Computed values

Pb4Sn4S4TeSe3 (Cm, monoclinic) was studied in PET-OMat-S (machine-learned potential) (remark: doubtful: the cells may differ in a second way, such as a distortion that only some of them made, so their differences needn't come from the stated change), where its mixing energy relative to PbSnSSe and PbSnSTe in the R-3m structure equals 2.737 meV/atom.